Relaxed structures from a DFT study of Si on P's site at the P core of the 90° Shockley partial in GaP (F-43m)

They can include metastable forms and reference structures, such as a clean host or a free molecule. Learned potentials proposed many of the starting structures, and made any amorphous part.

The defect in the dipole's cell (Ga288P287Si, charge -2, net moment 1 μB), relaxed in r2SCAN:
576
Lattice="18.8726 -18.9398 0.0166 21.1277 18.9398 -0.0294 0 0 15.4207" pbc="T T T"
P 19.646 -16.177 0.025
Ga 21.847 -15.379 0.021
P 15.07 -13.016 0.018
P 21.75 -13.015 0.012
Ga 17.3 -12.225 0.017
P 10.559 -9.854 0.024
P 17.275 -9.857 0.011
Ga 19.506 -9.072 0.007
P 19.544 -6.707 0.005
Ga 28.376 -5.96 0.012
Ga 8.265 -5.874 0.019
Ga 15.099 -5.899 0.002
Ga 21.773 -5.915 -0.001
P 28.452 -3.61 0.003
P 34.826 -3.635 -0.005
P 8.177 -3.514 0.017
Ga 3.658 -2.755 0.024
Ga 17.495 -2.754 -0.002
P 17.831 -0.405 -0.002
Ga 1.08 0.399 0.045
P 34.073 2.703 0.013
P 20.338 2.762 -0.007
Ga 16.008 3.611 -0.003
Ga 22.582 3.561 -0.012
Ga 36.293 3.553 0
P 22.686 5.923 -0.005
P 29.432 5.871 0.024
P 16.076 5.952 0.002
Ga 18.281 6.727 -0.004
Ga 24.93 6.702 -0.001
Ga 31.68 6.687 0.003
P 11.67 9.051 -0.016
P 18.296 9.079 0.002
P 24.958 9.071 -0.001
Ga 13.879 9.822 0.02
Ga 20.506 9.87 -0.004
Ga 27.194 9.867 0.008
P 20.465 12.227 -0.002
P 27.165 12.237 -0.004
Ga 16.043 12.963 -0.007
Ga 22.679 13.02 -0.006
P 22.572 15.378 -0.008
Ga 18.119 16.155 -0.013
P 3.321 -0.4 0.086
Ga 7.596 0.392 0.052
Ga 29.438 3.475 0.06
P 13.849 12.162 0.057
Ga 30.668 -2.846 0.177
Ga 13.39 0.589 0.232
Si 31.271 -0.587 0.728
Ga 11.167 0.586 1.294
P 33.374 -0.586 1.699
P 11.773 -3.426 1.79
Ga 23.41 0.402 1.846
P 10.556 2.83 1.825
P 16.319 -16.175 1.948
Ga 18.534 -15.376 1.95
P 18.426 -13.014 1.942
P 25.043 -12.982 1.915
Ga 13.907 -12.258 1.945
Ga 20.643 -12.227 1.938
P 13.908 -9.867 1.937
P 20.611 -9.865 1.933
P 27.219 -9.862 1.912
Ga 16.152 -9.071 1.94
Ga 22.826 -9.07 1.929
Ga 29.441 -9.137 1.924
P 29.433 -6.808 1.928
P 16.194 -6.696 1.941
P 22.855 -6.713 1.926
P 9.451 -6.627 1.942
Ga 18.441 -5.914 1.933
Ga 25.073 -5.937 1.919
Ga 11.71 -5.813 1.876
P 25.166 -3.577 1.911
P 18.569 -3.549 1.935
Ga 33.751 -2.902 1.945
Ga 27.384 -2.815 1.909
Ga 14.124 -2.696 1.904
Ga 20.818 -2.749 1.918
P 27.67 -0.454 1.856
P 21.141 -0.395 1.901
Ga 16.834 0.398 1.95
Ga 37.752 0.401 1.92
P 4.076 2.763 1.93
P 17.045 2.762 1.924
P 23.702 2.757 1.904
Ga 32.819 3.415 1.937
Ga 25.99 3.515 1.908
Ga 6.244 3.61 1.894
Ga 19.26 3.559 1.924
Ga 12.719 3.672 1.897
P 32.791 5.833 1.924
P 19.362 5.921 1.925
P 26.059 5.895 1.919
P 12.767 5.997 1.921
Ga 8.37 6.741 1.873
Ga 14.982 6.721 1.929
Ga 21.584 6.716 1.925
P 14.986 9.06 1.944
P 21.615 9.08 1.926
P 28.335 9.072 1.936
Ga 17.186 9.854 1.931
Ga 23.842 9.873 1.926
P 17.143 12.205 1.933
P 23.812 12.239 1.925
Ga 19.341 13.007 1.925
Ga 26.041 13.046 1.928
P 19.229 15.363 1.919
Ga 21.421 16.169 1.915
P 21.114 18.53 1.922
Ga 9.441 -9.025 1.954
Ga 31.631 -6.046 2.035
P 4.828 -3.529 1.957
Ga 7.06 -2.683 1.985
P 14.638 -0.381 1.976
Ga 4.461 0.407 1.994
Ga 28.316 6.678 1.957
P 31.585 -3.725 2.134
P 6.746 -0.328 2.107
P 30.47 2.666 2.052
Ga 29.853 0.332 2.339
P 11.319 -0.348 3.522
Ga 26.584 0.376 3.74
Ga 34.306 0.361 3.74
Ga 26.116 -9.112 3.844
P 26.114 -6.774 3.847
P 12.813 -6.631 3.836
P 28.322 -3.768 3.83
P 21.886 -3.558 3.844
Ga 24.113 -2.77 3.833
Ga 10.757 -2.641 3.771
P 24.373 -0.411 3.817
P 36.613 -0.413 3.8
P 34.047 2.725 3.844
P 13.746 2.766 3.813
P 20.352 2.761 3.846
P 7.286 2.887 3.841
Ga 15.954 3.547 3.847
Ga 36.287 3.542 3.837
Ga 22.597 3.555 3.837
Ga 9.482 3.657 3.771
P 22.699 5.923 3.845
P 9.469 5.994 3.794
Ga 11.674 6.745 3.847
Ga 24.943 6.71 3.846
P 24.979 9.088 3.849
Ga 22.667 13.012 3.849
P 22.552 15.371 3.844
Ga 18.114 16.17 3.843
P 19.648 -16.177 3.876
Ga 21.852 -15.38 3.875
P 15.065 -13.028 3.869
P 21.745 -13.023 3.865
Ga 17.296 -12.234 3.867
Ga 23.948 -12.231 3.856
P 10.559 -9.864 3.876
P 17.275 -9.867 3.863
P 23.907 -9.879 3.855
Ga 19.504 -9.079 3.86
Ga 12.792 -9.026 3.857
P 19.544 -6.715 3.856
Ga 28.336 -6.085 3.85
Ga 15.08 -5.873 3.867
Ga 21.769 -5.919 3.85
Ga 8.338 -5.77 3.877
P 34.83 -3.618 3.894
P 15.179 -3.502 3.874
P 8.361 -3.357 3.88
Ga 3.632 -2.763 3.872
Ga 17.471 -2.739 3.862
P 3.303 -0.405 3.872
P 17.828 -0.391 3.911
Ga 1.071 0.399 3.858
Ga 13.53 0.388 3.886
Ga 20.083 0.403 3.86
P 27.074 2.712 3.864
P 16.047 5.908 3.856
P 29.421 5.873 3.914
Ga 18.259 6.701 3.852
Ga 31.679 6.674 3.858
P 11.666 9.077 3.852
P 18.283 9.059 3.856
Ga 13.888 9.805 3.882
Ga 20.494 9.859 3.854
Ga 27.22 9.903 3.858
P 13.868 12.132 3.92
P 20.454 12.218 3.853
P 27.221 12.292 3.85
Ga 16.043 12.972 3.872
Ga 29.404 3.481 3.965
Ga 30.445 -2.917 4.054
Ga 7.736 0.582 4.104
P 29.835 -0.61 4.572
Ga 9.953 0.579 5.166
P 27.783 -0.617 5.502
Ga 27.333 -2.925 5.745
P 33.397 -0.446 5.726
Ga 37.726 0.394 5.736
P 10.526 2.825 5.681
Ga 12.728 3.579 5.748
Ga 8.373 6.732 5.736
P 16.298 -16.179 5.798
Ga 18.52 -15.386 5.8
P 18.417 -13.022 5.798
P 25.04 -12.983 5.796
Ga 13.942 -12.222 5.797
Ga 20.636 -12.235 5.794
P 20.602 -9.873 5.789
P 27.22 -9.865 5.772
P 13.924 -9.844 5.783
Ga 16.164 -9.063 5.789
Ga 22.816 -9.081 5.78
Ga 29.435 -9.117 5.795
Ga 9.442 -9.032 5.804
P 29.425 -6.785 5.8
P 16.205 -6.696 5.782
P 22.839 -6.726 5.78
P 9.45 -6.634 5.802
Ga 25.057 -5.966 5.776
Ga 31.631 -6.033 5.85
Ga 18.449 -5.916 5.783
Ga 11.707 -5.817 5.783
P 4.803 -3.554 5.791
P 18.578 -3.555 5.778
P 25.12 -3.615 5.769
P 11.761 -3.425 5.78
Ga 20.825 -2.755 5.776
Ga 33.707 -2.806 5.801
Ga 7.021 -2.697 5.788
Ga 14.083 -2.676 5.823
P 21.145 -0.402 5.783
Ga 4.298 0.397 5.827
Ga 16.683 0.404 5.831
Ga 23.375 0.412 5.764
P 4.067 2.766 5.789
P 17.026 2.757 5.779
P 23.682 2.765 5.774
Ga 19.254 3.547 5.772
Ga 25.953 3.545 5.767
Ga 32.919 3.526 5.807
Ga 6.245 3.61 5.79
P 12.755 5.933 5.761
P 19.359 5.912 5.777
P 26.047 5.915 5.782
P 32.839 5.903 5.785
Ga 14.966 6.698 5.787
Ga 21.583 6.706 5.773
Ga 28.301 6.703 5.819
P 14.98 9.043 5.807
P 21.612 9.07 5.777
P 28.329 9.087 5.795
Ga 17.183 9.841 5.786
Ga 23.839 9.86 5.776
P 17.148 12.192 5.792
P 23.804 12.225 5.773
Ga 19.34 13.013 5.78
Ga 26.029 13.028 5.771
P 19.23 15.373 5.774
Ga 21.424 16.177 5.772
P 21.123 18.541 5.755
P 31.582 -3.702 5.919
P 6.487 -0.382 5.859
P 14.387 -0.324 5.942
P 30.675 2.707 5.894
Ga 31.199 0.386 6.18
P 9.8 -0.372 7.373
Ga 10.403 -2.665 7.619
P 24.536 -0.41 7.625
Ga 26.852 0.374 7.566
Ga 9.497 3.629 7.625
P 19.641 -16.178 7.73
Ga 21.843 -15.381 7.728
P 15.069 -13.018 7.729
P 21.747 -13.018 7.721
Ga 17.299 -12.227 7.728
Ga 23.942 -12.195 7.712
P 10.559 -9.861 7.735
P 17.274 -9.858 7.722
P 23.915 -9.848 7.71
Ga 12.8 -9.053 7.715
Ga 19.504 -9.073 7.718
Ga 26.131 -9.082 7.699
P 12.841 -6.673 7.691
P 19.542 -6.708 7.716
P 26.143 -6.735 7.706
Ga 28.358 -5.982 7.723
Ga 8.265 -5.874 7.729
Ga 15.099 -5.9 7.712
Ga 21.771 -5.917 7.711
P 21.893 -3.552 7.707
P 28.396 -3.636 7.708
P 34.809 -3.615 7.723
P 8.178 -3.514 7.727
P 15.227 -3.54 7.707
Ga 3.656 -2.754 7.73
Ga 17.496 -2.755 7.71
Ga 24.126 -2.757 7.696
P 17.832 -0.406 7.71
P 36.719 -0.415 7.687
Ga 34.474 0.339 7.673
Ga 1.063 0.397 7.737
Ga 20.063 0.404 7.694
P 27.115 2.727 7.667
P 34.073 2.708 7.723
P 7.337 2.776 7.696
P 20.338 2.76 7.704
P 13.817 2.887 7.701
Ga 16.009 3.608 7.708
Ga 22.581 3.56 7.7
Ga 36.293 3.551 7.711
P 16.077 5.949 7.713
P 22.686 5.922 7.706
P 29.432 5.862 7.739
P 9.465 5.969 7.659
Ga 11.676 6.716 7.686
Ga 18.282 6.726 7.707
Ga 24.928 6.702 7.711
Ga 31.681 6.678 7.718
P 11.669 9.053 7.695
P 18.297 9.077 7.713
P 24.957 9.071 7.71
Ga 13.877 9.827 7.731
Ga 20.507 9.87 7.706
Ga 27.192 9.87 7.721
P 20.465 12.229 7.705
P 27.165 12.239 7.707
Ga 16.035 12.979 7.711
Ga 22.678 13.021 7.702
P 22.57 15.38 7.697
Ga 18.106 16.162 7.701
P 3.31 -0.399 7.785
Ga 7.597 0.392 7.761
Ga 29.43 3.463 7.781
P 13.844 12.17 7.77
Ga 30.596 -2.879 7.878
Ga 13.39 0.589 7.942
P 31.1 -0.633 8.292
Ga 11.167 0.586 9.004
P 11.773 -3.426 9.501
P 33.341 -0.507 9.531
P 10.556 2.831 9.535
P 25.043 -12.982 9.625
Ga 20.643 -12.228 9.648
P 13.908 -9.869 9.649
P 20.611 -9.866 9.643
P 27.221 -9.86 9.623
Ga 22.825 -9.072 9.641
Ga 29.443 -9.132 9.635
P 29.434 -6.802 9.638
P 22.853 -6.715 9.638
Ga 18.441 -5.914 9.645
Ga 25.07 -5.94 9.633
Ga 11.71 -5.814 9.587
P 25.158 -3.58 9.627
P 18.57 -3.549 9.648
Ga 27.375 -2.825 9.633
Ga 14.124 -2.696 9.614
Ga 20.819 -2.749 9.633
P 27.666 -0.465 9.573
P 21.143 -0.395 9.615
Ga 23.413 0.401 9.564
Ga 37.763 0.4 9.623
P 4.074 2.763 9.637
P 17.045 2.761 9.636
P 23.701 2.757 9.616
Ga 25.989 3.514 9.622
Ga 6.243 3.611 9.603
Ga 19.259 3.558 9.635
Ga 12.719 3.672 9.607
P 32.795 5.825 9.639
P 19.363 5.919 9.635
P 26.058 5.894 9.63
P 12.767 5.998 9.632
Ga 8.371 6.743 9.583
Ga 14.982 6.721 9.639
Ga 21.584 6.717 9.635
P 21.615 9.08 9.635
P 28.335 9.071 9.646
Ga 17.186 9.857 9.639
Ga 23.841 9.874 9.636
P 17.145 12.208 9.64
P 23.812 12.24 9.633
Ga 19.342 13.009 9.632
Ga 26.04 13.048 9.638
P 19.231 15.364 9.624
Ga 21.422 16.169 9.621
P 21.122 18.531 9.623
P 16.321 -16.175 9.659
Ga 18.533 -15.377 9.659
P 18.427 -13.015 9.652
Ga 13.909 -12.261 9.659
Ga 16.152 -9.071 9.651
Ga 9.441 -9.027 9.665
P 16.194 -6.696 9.652
P 9.451 -6.629 9.652
Ga 31.626 -6.014 9.737
P 4.827 -3.527 9.665
Ga 33.742 -2.813 9.662
Ga 7.059 -2.683 9.694
P 14.638 -0.382 9.687
Ga 4.457 0.407 9.696
Ga 16.834 0.397 9.661
Ga 32.849 3.403 9.661
Ga 28.315 6.677 9.667
P 14.986 9.061 9.651
P 31.582 -3.682 9.832
P 6.743 -0.327 9.813
P 30.495 2.635 9.752
Ga 29.853 0.324 10.008
P 11.318 -0.348 11.232
P 12.813 -6.631 11.547
P 28.339 -3.761 11.546
Ga 10.756 -2.641 11.48
P 24.386 -0.41 11.532
P 36.712 -0.41 11.545
Ga 26.599 0.376 11.461
Ga 34.431 0.362 11.452
P 13.746 2.766 11.523
Ga 22.596 3.556 11.548
Ga 9.481 3.658 11.48
P 9.47 5.996 11.504
P 19.649 -16.176 11.585
Ga 21.853 -15.38 11.584
P 15.074 -13.022 11.582
P 21.746 -13.021 11.575
Ga 17.303 -12.229 11.578
Ga 23.95 -12.229 11.566
P 10.559 -9.865 11.586
P 17.279 -9.863 11.574
P 23.91 -9.876 11.565
Ga 19.508 -9.076 11.571
Ga 26.119 -9.109 11.555
Ga 12.793 -9.026 11.568
P 26.12 -6.77 11.559
P 19.546 -6.713 11.568
Ga 28.342 -6.078 11.564
Ga 15.08 -5.873 11.577
Ga 21.772 -5.917 11.564
Ga 8.338 -5.77 11.586
P 21.891 -3.556 11.559
P 34.838 -3.604 11.584
P 15.179 -3.502 11.584
P 8.359 -3.356 11.589
Ga 3.634 -2.763 11.581
Ga 24.119 -2.768 11.553
Ga 17.47 -2.738 11.573
P 3.311 -0.404 11.578
P 17.827 -0.391 11.622
Ga 1.082 0.401 11.561
Ga 13.529 0.388 11.596
Ga 20.082 0.404 11.571
P 27.081 2.712 11.572
P 34.073 2.724 11.572
P 20.351 2.762 11.557
P 7.285 2.888 11.551
Ga 15.954 3.548 11.557
Ga 36.298 3.549 11.553
P 16.047 5.908 11.565
P 22.699 5.924 11.556
P 29.427 5.863 11.614
Ga 11.675 6.748 11.557
Ga 18.259 6.7 11.561
Ga 24.942 6.712 11.556
Ga 31.682 6.673 11.569
P 11.668 9.08 11.562
P 18.284 9.058 11.563
P 24.978 9.089 11.558
Ga 13.888 9.815 11.584
Ga 20.495 9.859 11.562
Ga 27.219 9.904 11.567
P 13.87 12.145 11.614
P 20.456 12.218 11.56
P 27.22 12.293 11.559
Ga 16.046 12.987 11.573
Ga 22.668 13.012 11.558
P 22.554 15.371 11.551
Ga 18.131 16.173 11.555
Ga 29.419 3.468 11.668
Ga 30.465 -2.907 11.778
Ga 7.732 0.582 11.813
P 29.916 -0.594 12.303
Ga 9.951 0.579 12.875
P 27.835 -0.605 13.205
P 33.453 -0.444 13.402
P 10.525 2.824 13.391
Ga 8.374 6.734 13.447
P 16.311 -16.177 13.515
Ga 18.528 -15.381 13.515
P 18.423 -13.017 13.509
P 25.041 -12.982 13.507
Ga 13.946 -12.215 13.506
Ga 20.641 -12.231 13.505
P 20.607 -9.869 13.5
P 27.222 -9.863 13.483
P 13.926 -9.839 13.493
Ga 16.167 -9.06 13.499
Ga 22.821 -9.076 13.491
Ga 29.437 -9.113 13.506
Ga 9.441 -9.03 13.513
P 29.433 -6.782 13.511
P 16.206 -6.694 13.492
P 22.848 -6.721 13.492
P 9.45 -6.633 13.511
Ga 25.067 -5.958 13.489
Ga 18.45 -5.914 13.494
Ga 11.706 -5.816 13.493
P 4.802 -3.553 13.502
P 18.579 -3.553 13.489
P 25.144 -3.606 13.484
P 11.76 -3.424 13.49
Ga 27.364 -2.912 13.466
Ga 20.825 -2.753 13.487
Ga 33.725 -2.804 13.496
Ga 7.02 -2.697 13.498
Ga 14.082 -2.675 13.533
P 21.147 -0.4 13.493
Ga 4.297 0.397 13.54
Ga 16.682 0.405 13.541
Ga 23.378 0.414 13.474
Ga 37.802 0.403 13.457
P 4.066 2.766 13.501
P 17.025 2.758 13.49
P 23.684 2.767 13.483
Ga 19.253 3.548 13.482
Ga 25.957 3.546 13.475
Ga 32.928 3.537 13.512
Ga 6.245 3.611 13.501
Ga 12.727 3.579 13.457
P 12.755 5.933 13.471
P 19.358 5.914 13.487
P 26.048 5.916 13.49
P 32.845 5.912 13.497
Ga 14.964 6.701 13.494
Ga 21.583 6.707 13.483
Ga 28.304 6.699 13.521
P 14.979 9.047 13.511
P 21.612 9.071 13.488
P 28.33 9.084 13.501
Ga 17.184 9.841 13.491
Ga 23.839 9.861 13.486
P 17.151 12.19 13.491
P 23.803 12.225 13.484
Ga 19.345 13.008 13.49
Ga 26.029 13.028 13.482
P 19.241 15.366 13.483
Ga 21.434 16.174 13.484
P 21.175 18.541 13.478
Ga 31.642 -6.037 13.553
P 31.606 -3.715 13.628
P 6.486 -0.382 13.57
P 30.685 2.723 13.59
P 14.387 -0.324 13.652
Ga 31.283 0.422 13.951
P 9.798 -0.372 15.083
Ga 10.402 -2.665 15.329
P 24.542 -0.407 15.33
Ga 34.541 0.345 15.309
Ga 26.862 0.381 15.269
Ga 9.496 3.628 15.335
Ga 23.946 -12.191 15.423
P 23.921 -9.842 15.42
Ga 26.137 -9.073 15.41
Ga 12.801 -9.049 15.424
P 12.841 -6.67 15.401
P 26.158 -6.724 15.417
P 15.226 -3.538 15.417
P 21.897 -3.55 15.415
Ga 24.131 -2.754 15.403
P 36.765 -0.418 15.385
Ga 20.062 0.405 15.402
P 27.12 2.733 15.373
P 7.336 2.776 15.407
P 13.816 2.887 15.411
P 9.465 5.969 15.369
Ga 11.676 6.715 15.396
